rhombohedral InAgLi2Cl6 (space group R3) | HSE | calculated band gap 3.70 eV
La2PdCuZn4 (space group Amm2) | r²SCAN | calculated band gap 0.00 eV
rhombohedral TcPdF6 (space group R-3) | HSE | calculated band gap 3.38 eV
MgAg2Ga6 (space group P21/c) | HSE | calculated band gap 0.00 eV
rhombohedral Mo2Sb2O11 (space group R-3m) | r2SCAN+rVV10 | calculated band gap 2.81 eV
orthorhombic PdYSi2 (space group Cmcm) | r²SCAN | calculated band gap 0.00 eV
CsK3Ag2Sb2 (space group Pm) | HSE | calculated band gap 1.59 eV
HoSb (space group Fm-3m) | HSE (remark: 4f levels left out) | calculated band gap 0.00 eV
tetragonal Tl2LiKCl8 (space group I-4) | HSE | calculated band gap 3.34 eV
trigonal V7S8 (space group P3_121) | HSE | calculated band gap 0.77 eV
monoclinic PuNiSrO6 (space group C2/c) | r2SCAN+U | calculated band gap 1.11 eV
KLiWO4·H2O (space group Pbca) | HSE | calculated band gap 6.81 eV
monoclinic CaH2P2O7 (space group C2/c) | HSE | calculated band gap 7.70 eV
rhombohedral TiY3Rb3Se8 (space group R-3m) | HSE | calculated band gap 1.77 eV
monoclinic C13H14BrNO4 (space group C2) | r2SCAN+rVV10 | calculated band gap 2.79 eV
cubic PtPdV6 (space group Pm-3) | r²SCAN | calculated band gap 0.00 eV
K2PtAs2Se6 (space group P-3) | HSE | calculated band gap 1.30 eV
triclinic C13H21NO2 (space group P-1) | HSE | calculated band gap 5.51 eV
monoclinic Bi3O7P (space group C2/m) | r²SCAN | calculated band gap 2.79 eV
C11H16O5 (space group P-1) | r2SCAN+rVV10 | calculated band gap 3.78 eV
monoclinic Fe2KRbCl8 (space group C2/m) | HSE | calculated band gap 3.66 eV
trigonal UInLiCl6 (space group P-31c) | HSE | calculated band gap 2.71 eV
CeGaSe2 (space group P21/m) | HSE | calculated band gap 2.02 eV
KCoMoS3 (space group P21/m) | HSE | calculated band gap 1.54 eV